First-principles data

We ran HSE on O interstitial near the amorphous Al2O3/amorphous InGa3Zn2O8 interface (6.4 Å into the amorphous InGa3Zn2O8 from interface 2, bonded to 1 O at charge +2, bonded to 1 Ga + 2 In + 1 Zn at charge -2) (remark: one site in one model; the glass itself may hold the carrier; this method missed its lab check; includes rebonding) and found that its vertical CTL (+2 → +1) referenced to the VBM of a-InGa3Zn2O8 is 2.91 eV, its reorganization energy in the final charge state, q = +2 → +1 is 1.97 eV and its ΔQ = (Σ m_i ΔR_i²)^½ between charge states +2 and +1 is 8.1 amu^½ Å.